Calculated properties

[r²SCAN] Li3Ga(BO3)2 (space group P-1): ⟨V_Bader⟩(Li) = 3.0 Å^3, ⟨V_Bader⟩(Ga) = 8.6 Å^3, ⟨V_Bader⟩(B) = 1.5 Å^3, ⟨V_Bader⟩(O) = 15.9 Å^3
[r²SCAN] ordered TiMnRhGa0.5Al0.5 (space group P-4m2): calculated E_gap = 0.1 eV
[r2SCAN+rVV10] Cs3Y3USe8 (space group R-3m): EFG tensor eigenvalue Vzz for Cs = -13.0 ×10²¹ V/m², asymmetry parameter η of the Cs EFG tensor = 0.50, absolute value of the nuclear quadrupole coupling constant of cesium = 1.08 MHz, maximum cesium nuclear quadrupole resonance (NQR) frequency = 0.225 MHz, EFG tensor eigenvalue Vzz for Y = 1.70 ×10²¹ V/m², asymmetry parameter η of the Y EFG tensor = 0.19
[r²SCAN] LaYCu2Ge2 (space group P-3m1): heat of formation = -0.8 eV atom⁻¹
[r2SCAN+U shifted to the HSE06 gap] ilmenite-type ZnMnO3: direct absorption onset at α = 1 μm⁻¹ = 3.38 eV, calculated onset–gap separation (E_onset − E_gap) = 0.08 eV, direct absorption onset at α = 10 μm⁻¹ = 3.62 eV, direct optical absorption coefficient α at λ = 589 nm = 0.00 per μm, ideal solar conversion efficiency of a 0.5 micron thick PV cell without phonon-assisted absorption = 1.8 %
[r²SCAN] K2LiIrF6 (space group Fm-3m): E(VB) − E(VB−1) = 0.00 eV
[r2SCAN+rVV10 shifted to the HSE06 gap] C10H16O3 (space group P21): n (λ = 589 nm, E at 23° to a) = 1.55, refractive index nb at 589 nm = 1.59, RI at 589 nm (24° from the c axis) = 1.60
[r²SCAN] Sc4Pd15In (space group P4/mmm): color coordinate L* = 81, a* value = -3, CIELAB yellow-blue coordinate b* = -7, metric chroma C*ab = 8
[r²SCAN] Mg8CuAu2 (space group C2/m): first-neighbor distance r(Mg–Cu) = 2.66 Å, first-neighbor distance r(Mg–Au) = 2.73 Å
[r2SCAN+rVV10] K5PaSe5 (space group C2/m): occupied Se 4p band center relative to the valence band maximum = -1.02 eV
[r²SCAN] Y3Ni8Cu (space group R3m): ⟨V_Bader⟩(Y) = 13.9 Å^3, ⟨V_Bader⟩(Ni) = 14.2 Å^3, ⟨V_Bader⟩(Cu) = 14.7 Å^3
[r²SCAN] YCo6Si6 (space group P6/mmm): avg. Im ε_inter for λ from 800 to 2500 nm = 28
[r²SCAN] La3As2O7Cl (space group P42/mnm): heat of formation = -2.9 eV atom⁻¹
[r²SCAN] Re2Al (space group I4/mmm): volume per atom = 14 A^3/atom
[r2SCAN+rVV10] Ca2InBi5 (space group Cmmm): unscreened Drude ħω_p = 5.87 eV, lowest of the three principal unscreened plasma energies = 5.57 eV, lowest plasmon energy ħω_pl = 12.93 eV, plasmonic figure of merit −ε′/ε″ at 633 nm = 1.3, solar absorptivity of the opaque material = 22 %, daylight transmittance of a 10 nm film = 25 %
[r²SCAN] RhInGa (space group P-62m): interband ε2 at 3 eV = 11, interband ε2 at 5 eV = 9.3